compound; space group; case; theory; remark; result
gallium aluminum antimonide GaAlSb2; P-4m2, no. 115; Ru interstitial defect, ordered alloy; DD-RSH-CAM; -; "nearest-neighbour Ru–Al distance, charge state +1 2.68 Å; nearest-neighbour Ru–Ga distance, charge state 0 2.63 Å"
a shorted capacitor of tetragonal (P4mm) BaTiO3 (001) between VO2-ended SrVO3(001) electrodes; -; 17 cation planes thick, ending in BaO, cubic perovskite SrVO3 strained to fit the film, abrupt single-domain model; self-consistent HSE06 on r2SCAN+rVV10 geometries; "the same calculation in HSE06 missed its lab check; carriers spilled into the film in r2SCAN+rVV10, so barriers and fields reflect a pinned band edge, not the interface; a hybrid is unreliable in the metal"; "conduction-band offset from the electrode Fermi level (P away from the interface) 0.72 eV; n-type Schottky barrier with polarisation pointing towards the interface 0.04 eV; hole injection barrier at the electrode from which the polarization points away 2.60 eV; p-type Schottky barrier with polarisation pointing towards the interface 3.28 eV"
substitutional In at the Ti site 0.4 Å below the Si/Ti-terminated TiSi(210) surface; -; axes b < c < a; rev-vdW-DF2; -; "height of In relative to the top atomic plane of the clean surface 0.17 Å; off-centre displacement of the indium atom 0.60 Å; In–Si NN distance 2.68 Å; In–Ti NN distance 3.21 Å; net charge on indium (Bader partitioning) 0.31 e; Δr_max (host atoms) 0.18 Å"
amorphous 1:2:1 indium-gallium-zinc oxide; -; "In atom (neighbours O at 2.08, 2.10, 2.15, 2.20, 2.36 and 2.54 Å; nearest metal Ga at 3.06 Å; 4.1 Å from the defect) at an O vacancy holding one H (charge 0; as H on metal; the missing O was bonded to 1 In, 1 Ga and 1 Zn; nearest metals Zn at 1.7 Å, Ga at 2.0 Å, In at 2.6 Å, Ga at 3.1 Å and Ga at 3.3 Å)"; DFT (r2SCAN); "not checked against measurements; a learned potential made the glass; it may ionize in a larger cell; this method's Ga and In couplings were 30 to 70% too small in two measured radicals; the isotropic part lacks core polarization; this form is never the stable one in HSE06"; "isotropic ¹¹⁵In HFCC 83.3 MHz; principal ¹¹⁵In hyperfine coupling constant of least magnitude 82.6 MHz; ¹¹⁵In A-tensor principal value (middle by absolute value) 82.9 MHz; principal hyperfine parameter Aii of ¹¹⁵In (largest in magnitude) 84.4 MHz"
In0.5Ga0.5P(001)(2×2)-H; -; "band of the rock of CH3 bonded to Zn (2 modes per cell) at the reacting site after the step Zn(CH3)2(g) + H* → ZnCH3* + CH4(g) (at a surface P atom; with one H on each dimer), computational cell 1.3 nm² in area"; DFT (PBEsol); the product may have lower forms; intensity-weighted mean harmonic frequency 669 cm⁻¹
WO2Cl adsorbed on (112)-oriented, Si-terminated tetragonal WSi2 after prior adsorption of 12.9 O atoms/nm²; -; slab area 1.24 × 10⁻¹⁴ cm² per cell; optB88-vdW//rev-vdW-DF2; "the same calculation in rev-vdW-DF2 missed its lab check on clean surfaces; the surface itself rearranges; the layer rearranges into a higher form than its reference, and a lower one may exist; may include a further rebuilding of the surface"; "adsorbate binding energy (negative = attractive) -3.20 eV; shift in adsorption energy vs. the clean surface (positive if weaker) 1.52 eV"
Ag; Fm-3m, no. 225; substitutional Ca; RPBE on r2SCAN geometries; not checked against measurements; dissolution energy of Ca, referenced to bulk Ca -0.54 eV
amorphous 2:3:1 indium-gallium-zinc oxide; -; "In atom (with a share of the trapped electrons; neighbours O at 2.19, 2.19, 2.32 and 2.42 Å; nearest metal Ga at 2.59 Å; 1.88 Å from the defect) at an O vacancy (charge 0; the missing O was bonded to 2 In, 1 Ga and 1 Zn; nearest metals In at 1.9 Å, Ga at 2.2 Å, Zn at 2.4 Å, In at 2.8 Å and Ga at 3.5 Å)"; LAK ΔSCF on r2SCAN geometries; "not checked against measurements; a learned potential made the glass"; In 3d core-level binding energy shift relative to the In average in the defect-free film -0.19 eV
α-cristobalite SiO2(101) slab bearing 4.9 single silanols (≡Si-OH) per square nanometer of surface; -; band of the O-H stretch of OH bonded to Ru (one mode per cell) at the reacting site after the step O-Ru(C5H5)(CO)2* + H2O → O-Ru(OH)(CO)2* + CpH (earlier: RuCpEt(CO)2 binds at O-H and loses Et as C2H6), computational cell 1.6 nm² in area; DFT (PBEsol); "such values missed their lab check in r2SCAN+rVV10; the product may have lower forms"; harmonic frequency ω 3716 cm⁻¹
bilayer of GaSe-type Ga2SSe (S-Ga-Ga-Se from the bottom) midway between AbbA BaaB and AbbA CbbC stacking; -; atomic planes listed from the bottom, A/B/C for anions and a/b/c for cations; HSE06-D3(BJ) on r2SCAN+rVV10 geometries; not checked against measurements; electrostatic potential jump from the vacuum below to the vacuum above 428.2 mV
solid Fe(C8H14NO)2 (C8H14NO has SMILES CC([O-])=CC(C)=NC(C)C); -; molecular crystal, space group Iba2, 4 formula units per primitive cell; r2SCAN-D4//rev-vdW-DF2; the same calculation in rev-vdW-DF2 missed its lab check on differences between like compounds; Δ_subH at 298 K 124.3 kJ mol⁻¹
iridium in place of an tantalum atom in amorphous Ta2N; -; averaged over sites; RPBE on r2SCAN geometries; "not checked against measurements; a learned potential made the glass; some hops don't start from their lowest state; only 1 site gave a value; sites were chosen for an easy hop of the host's atom"; impurity–vacancy binding energy with a neighboring V_Ta (positive values mean attraction) 0.83 eV
polar o-HfO2 with 6.25% of the cations replaced by Ca and 3.12% of the O sites left vacant as compensation; -; ε = +2% (biaxial), (111) film, Hf30Ca2O62 SQS supercell, uniform P reversal, oxygen moving across the cation planes via a Pbcm structure; r2SCAN+rVV10; not checked against measurements; "ferroelectric switching barrier 160.4 meV per formula unit; end-point energy difference of the switching path (final minus initial) at fixed dopant arrangement -1.1 meV per formula unit; Psp (half the switching charge along c) 67.9 μC/cm2; OOP spontaneous polarization 38.5 μC/cm2"
unsaturated bond on a Si atom bonded to three O atoms, close to the interface of SiO2 on Si0.5Ge0.5(001) strained to match Si; -; 3.6 Å into the amorphous SiO2 from interface 2, total charge 0, reaction: Si-H → bare Si + H on a nearby anion; RPBE; "one path at one site in one model; the same calculation in HSE06 missed its lab check"; "activation energy of the forward reaction 3.46 eV; barrier height for the reverse reaction 1.18 eV; reaction energy ΔEr (EFS − EIS) 2.29 eV"
monoclinic ZrO2; -; Hf on the Zr site next to N on the O site, charge +2, spin 1/2, on the O site with 3 Zr at a mean 2.09 Å, about C1 symmetry, nucleus: Zr with 7 O at 2.03 to 2.29 Å, 3.12 Å from the atom with the most spin; r2SCAN on HSE06 geometries; "the isotropic part lacks core polarization; in a test radical the isotropic part was over 25% off the all-electron value"; ⁹¹Zr anisotropic hyperfine coupling constant b (A∥ = a + 2b) -2.95 MHz
hydroxylated α-Al2O3(0001) surface with 15.3 bridging OH groups per nm²; -; "N atom (in a molecule with no bond to the surface; bonded to 2 C and W; one of 2 alike) of intact adsorbed W(NtBu)2(NMe2)2, surface concentration Γ = 0.73 nm⁻²"; PBEsol ΔSCF on r2SCAN+rVV10 geometries; its lab check passed, but had no case like this; N 1s binding energy (referenced to the vacuum level of the adsorbate-free surface, calibrated to one measured line) 402.76 eV
HF-adsorbed β-Si3N4(0001) (rearranged, initially clean, 6.0 molecules/nm²); -; removal of one surface atom as NH3(g), periodic surface cell, 1.50 nm² in area; rev-vdW-DF2//r2SCAN+rVV10; "not checked against measurements; a rebuilt layer, which a real surface needn't reach; an upper bound"; lowest removal energy found among the sites, with any ligands supplied by the surface 5.30 eV
Si; -; substitutional Au next to a Li interstitial defect, overall spin moment 2 μB when the defect charge is 0, 1 μB when it is -1; HISS; "the spin is unsure; such values missed their lab check"; "relaxation energy in charge state 0, from the equilibrium geometry of charge state -1 0.12 eV; dimensionless Huang–Rhys coupling constant S for the defect relaxing in charge state 0 from its charge -1 geometry 6.9; ħΩ (charge 0, 0/-1 configuration coordinate) 18 meV; relaxation energy in charge state -1, from the equilibrium geometry of charge state 0 0.12 eV; dimensionless Huang–Rhys coupling constant S for the defect relaxing in charge state -1 from its charge 0 geometry 6.7; ħΩ (charge -1, 0/-1 configuration coordinate) 18 meV"
Cl loss from SiHCl3* to give SiHCl2* and Cl* on the Si-terminated (10-12) facet of NbSi2 already carrying 11.7 F adatoms per nm²; -; slab area 1.53 × 10⁻¹⁴ cm² per cell; rev-vdW-DF2; "this method missed its lab check on clean surfaces' barriers; the layer has a lower arrangement that the search missed; the barrier may be too high, as the path starts above the reactants' lowest state; the surface itself rearranges; counts from the reactant's rearranged layer; the top may be too high, as its layer is in a higher form than the reactant's; may include a further rebuilding of the surface; the clean surface's value is doubtful"; coverage-induced shift of the transition-state energy from its clean-surface value, both relative to the gas phase 1.55 eV
polar o-HfO2 with 6.25% of the cations replaced by Ba and 3.12% of the O sites left vacant as compensation; -; (001)-oriented film at -2% biaxial strain, single Hf30Ba2O62 special quasirandom structure; r2SCAN+rVV10; -; "crystal density 10.458 g cm⁻³; effective polar optical phonon frequency 315 cm⁻¹"
m-HfO2; -; Lu on the Hf site next to a Li interstitial defect, charge +1, spin 1/2, about C1 symmetry, nucleus: O with 1 Li at 1.80 Å, 2 Hf at 2.05 to 2.16 Å and 1 Lu at 2.21 Å, 2.82 Å from the atom with the most spin; r2SCAN on HSE06 geometries; the sign means little, as η is near 1; ¹⁷O quadrupolar coupling constant CQ 0.89 MHz
a-HfO2 on a-In2O3; -; "O atom (bonded to 2 In at 2.11 to 2.16 Å and 2 Hf at 2.20 to 2.25 Å; 2.4 Å from the defect's centre; 0.2 Å into the amorphous In2O3 from the interface) at an O vacancy (charge 0; 1.3 Å into the amorphous In2O3 from the interface) in a stack"; r2SCAN ΔSCF on HSE06 geometries; "atoms' shifts narrowly missed their lab check; one small model of the interface"; O 1s BE shift (reference: mean peak position inside the amorphous In2O3, defect absent) 0.44 eV
HfF4 + BCl3 → HfClF3 + BCl2F (gas-phase ligand exchange); -; -; transition-state theory with Eckart tunneling on r2SCAN-D4//ωB97X-D3(BJ); "not checked against measurements; overstated, as the saddle lies below the reactants"; "decadic logarithm of the reaction rate constant in cm³ per molecule per second at 100 °C in the high-pressure limit -12.2; decadic logarithm of the reaction rate constant in cm³ per molecule per second at 200 °C in the high-pressure limit -12.5; decadic logarithm of the reaction rate constant in cm³ per molecule per second at 300 °C in the high-pressure limit -12.6; decadic logarithm of the reaction rate constant in cm³ per molecule per second at 400 °C in the high-pressure limit -12.7"
reaction Ru(PhEt)(chd)* → Ru(cyclo[CH2CHCHCHCHCH])(PhEt)* + H* on Ru(10-15) precovered with 5.9 O per nm²; -; 1.69 nm² cell, PhEt: ethylbenzene, chd: 1,3-cyclohexadiene; harmonic transition-state theory on r2SCAN+rVV10//rev-vdW-DF2; "the same calculation in rev-vdW-DF2 missed its lab check on clean surfaces' barriers; the layer rearranges into a higher form than its reference, and a lower one may exist; the search may have missed a lower arrangement of the layer; may be too fast, as any rise to the separated fragments isn't counted"; log10(reaction probability per collision from the gas) at 300 °C, site blocking by the layer ignored 0.0